First-principles data

optB88-vdW//rev-vdW-DF2 predicts that the reaction Ru(PhEt)(chd)* → Ru(chd)* + PhEt* on Ru(10-15) precovered with 11.8 H per nm² (1.69 nm² cell, PhEt: ethylbenzene, chd: 1,3-cyclohexadiene) (remark: the same calculation in rev-vdW-DF2 missed its lab check on clean surfaces' barriers; the barrier may be too high, as the path starts above the reactants' lowest state; the clean surface's value is doubtful) has an E$_{TS}$(covered) − E$_{TS}$(clean), both relative to the gas phase of 2.18 eV.